DFT results

| formula | system | functional | remark | surface stress σs parallel to the 5.08 Å side of the cell (+ tensile, − compressive) [N/m] | in-plane surface stress normal to the 5.08 Å lattice vector (positive = tensile) [N/m] | magnitude of the shear component of the surface stress along the 5.08 Å axis [N/m] |
|---|---|---|---|---|---|---|
| isolated slab with 6 metal-atom layers built from bulk ferroelectric Pca21 ZrO2 in the (010) orientation | polar c axis, coverage of 1 H2O per 27 Å² on each face | r2SCAN+rVV10 | not checked against measurements | -2.59 | 0.90 | 0.00 |